fluorinated monoclinic ZrO2(001), with 7.5 bridging F per nm², recoil ejection of O from the surface, kick along the outward normal to the O atom, which has 3 O-Zr bonds to the surface and lies 1.75 Å below the highest atom, 1.07 nm² cell at 0 K, one trajectory after a recoil of 12.27 eV | r2SCAN molecular dynamics | magnetic moment from the spin density inside the O's atomic spheres at a simulation time of 43.21 fs: 1.14 μB | magnetic moment from the spin density inside the O's atomic spheres at a simulation time of 55.35 fs: 1.27 μB | magnetic moment from the spin density inside the O's atomic spheres at a simulation time of 67.43 fs: 1.35 μB | magnetic moment from the spin density inside the O's atomic spheres at a simulation time of 84.11 fs: 1.39 μB